Computed values

compound & case & functional & remark & adsorption energy, negative when adsorption is favourable [eV] \\
\hline
Si(nPr)Cl3 adsorbed on amorphous SiO2 with 2.1 OSiMe3 and 2.1 OH per nm² & not dissociated, surface concentration 0.69E14 cm-2 & r2SCAN+rVV10 & not checked against measurements; distant slab atoms move, so it may depend on the cell's size; one small patch, and a learned potential made the glass; the surface is metastable, as it has a lower form & -0.65 \\